Calculated properties

When B-doped tetragonal (P42/nmc) ZrO2 with B on 6.25% of cation sites and compensating vacancies on 1.56% of O sites (cell and ions relaxed to zero stress, single Zr30B2O63 SQS cell) is calculated with r2SCAN+rVV10 (remark: not checked against measurements; the tetragonal cell is distorted, and is tetragonal only on average), the mean optical permittivity is 4.92.
When one H2O molecule in hydrogen-containing amorphous carbon (36 at.% H, cell formula C96H54) (at the diffusion bottleneck of one model cell, within a ring of 17 carbon atoms, centred 1.56 Å from the nearest atom of the undistorted glass, with a closest contact of 1.92 Å between O and H) is calculated with r2SCAN on r2SCAN+rVV10 geometries (remark: not checked against measurements; the glass is a bond-switching model; for the intact gas, which may also react with the glass), the barrier to permeation (highest point of the easiest path through the glass, relative to the free gas) is 1.28 eV and the barrier to diffusion (highest point of the easiest path through the glass, relative to the lowest site) is 1.63 eV.
When layered hexagonal (held flat) GaN with Er on 16.7% of the cation sites (stress-free, one quasi-random Ga40Er8N48 cell) is calculated with LDA (remark: not checked against measurements), the energy relative to the wurtzite phase is 345.0 meV per formula unit.
When tetrakis(ethylmethylamido)hafnium adsorbed on a full inhibitor layer of (dimethylamino)trimethylsilane (bound by SiMe3(NMe2) + H* → SiC3H9* + C2H7N; 2.5 per nm²), less one molecule per cell, on a-HfO2 with a surface OH coverage of 6.7 per nm² (supercell area of 1.19 nm²) is calculated with transition-state theory on optB88-vdW//r2SCAN+rVV10 (remark: not checked against measurements; crowded by its periodic images; one patch of a glass that a learned potential made; with estimated vibrations), the Arrhenius activation energy of molecular desorption (250 °C) is 1.45 eV, the log10 of the rate constant of molecular desorption in s⁻¹ (150 °C) is 3.1, the log10 of the rate constant of molecular desorption in s⁻¹ (250 °C) is 6.4 and the log10 of the rate constant of molecular desorption in s⁻¹ (350 °C) is 8.7.